crystal & symmetry & case & method & net spin on all the Si atoms [electrons] & net spin on all the V atoms [electrons] \\
\hline
diamond cubic Si & Fd$\bar{3}$m, cubic & vanadium at a substitutional site, -1 charge state, spin-1, nearly tetrahedral (T$_d$) & hybrid DFT (HSE06) & -0.24 & 2.23 \\